DFT results

Task: estimate the PET-MAD-S 1.6 (machine-learned potential) result for AlGa₄InSb₆ (space group Cm, monoclinic).
Answer: θD from elastic constants 243.5 K

Task: estimate the BEEF-vdW result for HfSe₈Ti₂V (space group P2/m, monoclinic).
Answer: magnetization M 0.11 μB per atom

Q: What does DFT-HSE06 give for Br₄Cl₄MgNa₄Zn (space group Immm, orthorhombic)?
A: The theoretical energy band gap is 4.75 eV.

Task: estimate the DFT (LDA) result for As substituting for Si in V3C2Si (space group P63/mmc) (1 in 8).
Answer: density of states N(E) averaged over approximately EF ± 0.4 eV 0.716 states/eV per atom